Formula, Case, Method, Remark, ¹³C hyperfine tensor eigenvalue with the smallest absolute value [MHz], Principal ¹³C hyperfine coupling constant of intermediate magnitude [MHz], Principal ¹³C hyperfine coupling constant of largest magnitude [MHz], Core-polarization correction to the ¹³C Fermi-contact hyperfine coupling [MHz]
cubic diamond (carbon), "V_C–O_C pair, charge -1, spin 3/2, about Cs symmetry, nucleus: C with 4 C at 1.54 to 1.56 Å, 4.71 Å from the atom with the most spin, mean of 2 alike", HSE06, the ground state is unsure, 8.33, 8.41, 12.2, -1.11
4H-silicon carbide, "B_C–B_C pair, 4H polytype, charge +1, spin 1/2, on the quasi-cubic site of C and the quasi-cubic site of C, about C1 symmetry, nucleus: C with 4 Si at 1.84 to 1.91 Å, 3.12 Å from the atom with the most spin", HSE06, probably depends on the cell's size, -0.41, -1.08, 15.7, -5.93